DFT results

BeZnSi2P4 (I-4, no. 82), zinc-site bismuth (Bi_{Zn}), substitution level 1/5; PBEsol+D3(BJ); calculated widest gap near the Fermi level 0.471 eV; calculated gap between filled and empty levels 0.000 eV
FeNiCu2 (P4mm, no. 99), (110) facet, d_slab = 7.1 Å; rMS-RPBEl; net moment 0.92 μB/atom
Co2Pt2Ni3 (R3m, no. 160), (11-20) facet, d_slab = 6.5 Å; PBEsol; density of states within about 0.2 eV of the Fermi level 1.238 states/eV per atom; spin polarisation near the Fermi level -62.78 %; largest spin moment on one atom 2.007 μB
PdNi5 (P-3m1, no. 164), (11-20) facet, d_slab = 7.6 Å; r2SCAN; surface energy 2.08 J/m2